First-principles data

According to PET-MAD-S 1.6 (machine-learned potential), AuInO$_{4}$Ra$_{2}$ [P4/mmm, #123] has an average volume per atom of 19.3 Å³/atom.
At the DFT (r2SCAN) level, Co2Al2Ge [P-3m1] shows an E$_{f}$ of -0.32 eV/atom.